Calculated properties

According to r2SCAN on r2SCAN+rVV10 geometries, an unsupported ($\bar{1}$11) nanosheet comprising 6 cationic layers of m-ZrO$_2$ (P21/c) (2 H$_2$O adsorbed per face, 2 Al for Zr and 1 O vacancy per 44 Å² cell, dopants in the second cation layer) (remark: not checked against measurements) has a solution energy relative to corundum and monoclinic ZrO$_2$ of 1.081 eV per Al.